1. H_i near the a-Al$_2$O$_3$/a-InGaZn$_4$O$_7$ interface, d = 1.5 Å from interface 2 into a-Al$_2$O$_3$, bonding: 1 O (q = +1), 2 Al (q = -1), E$_F$ = VBM of a-InGaZn$_4$O$_7$, reference: molecular H$_2$: HSE (remark: one site in one model; its depth differs with its charge; not checked against measurements) E$_f$ (q = +1) -3.01 eV
2. AlHCl on the (0001) surface of ruthenium: r²SCAN+rVV10//rev-vdW-DF2 (remark: the same calculation in rev-vdW-DF2 missed its lab check) formation energy from bulk Al and gaseous HCl -3.48 eV
3. SiI2OC(CH3)(CHC(CH3)(O)) adsorbed on Si-terminated CoSi2(111): rev-vdW-DF2 (remark: this method missed its lab check) formation energy with respect to gaseous CH$_4$, H$_2$O, SiH$_4$, HI and H$_2$ 1.27 eV
4. F on O's site in amorphous In-Ga oxide (In:Ga = 3:1), at an O site originally bonded to Ga at 1.85 Å, In at 2.17 Å, In at 2.31 Å, In at 2.32 Å, Fermi level at the conduction band minimum, against ½F2 and ½O2: HSE (remark: a learned potential made the glass; not checked against measurements; one site in one model) E$_f$ (q = +1) -0.65 eV
5. F at an interstitial site in amorphous In-Ga-Zn oxide (In:Ga:Zn = 1:2:1 at. ratio), fluoride site at q = -1, F–Ga bond lengths 1.90 and 2.10 Å, Fermi level at the CBM, referenced to ½F$_2$: r²SCAN (remark: a learned potential made the glass; not checked against measurements; one site in one model; includes a lasting rearrangement of the glass) E$_f$ (q = -1) -3.41 eV
6. Ta(N(CH3)2)3 adsorbed on N-terminated ε-TaN(10-11): RPBE//rev-vdW-DF2 (remark: the same calculation in rev-vdW-DF2 missed its lab check) formation energy referenced to solid Ta and gas-phase CH$_4$, NH$_3$ and H$_2$ 5.14 eV
7. near-interface oxygen vacancy in a-HfO$_2$/a-InGa$_3$Zn$_2$O$_8$, a-HfO$_2$ side, 3.0 Å from interface 2, site with 3 Hf nearest neighbors, Fermi level at the valence band maximum of a-InGa$_3$Zn$_2$O$_8$, O$_2$ molecule reference: r²SCAN (remark: one site in one model; not converged with the cell's size; a lower structure may be missing; not checked against measurements) E$_f$ (q = +2) 0.57 eV
8. an O vacancy near the interface of GeO2 on Ge(001), 3.5 Å into the amorphous GeO2 from interface 2, at a site bonded to 2 Ge, Fermi level at the VBM of Ge, against O2 molecules: HISS (remark: one site in one model; not checked against measurements) E$_f$ (q = +2) 5.45 eV, E$_f$ (q = +1) 5.03 eV, E$_f$ (q = 0) 4.24 eV, E$_f$ (q = -1) 5.45 eV, E$_f$ (q = -2) 7.02 eV
9. CH$_3$CO on the (111) surface of rhodium: rev-vdW-DF2 (remark: this method missed its lab check) formation energy E$_f$ with respect to gaseous CH$_4$, H$_2$O and H$_2$ 1.43 eV
10. cyclo[C(CHC)CCCHCH] surface species on iridium (111): rev-vdW-DF2 (remark: this method missed its lab check) reaction energy of formation from gaseous CH$_4$ and gaseous H$_2$ 8.11 eV
11. dmap adsorbed on Al-terminated θ-CuAl2(001) precovered with 2.7 dmap per nm², 1.83 nm² cell, dmap: 1-dimethylamino-2-propoxide: optB88-vdW//rev-vdW-DF2 (remark: the same calculation in rev-vdW-DF2 missed its lab check on clean surfaces; the surface itself rearranges; the layer rearranges into a higher form than its reference, and a lower one may exist; the search may have missed a lower arrangement of the layer) formation energy referenced to gas-phase CH$_4$, H$_2$O, NH$_3$ and H$_2$ 3.87 eV
12. Hf(HI)(NH)I2 adsorbed on Hf/N-terminated HfN(100): rev-vdW-DF2 (remark: this method missed its lab check; the program warned about an electronic state) formation energy referenced to solid Hf and gas-phase HI, NH$_3$ and H$_2$ -6.75 eV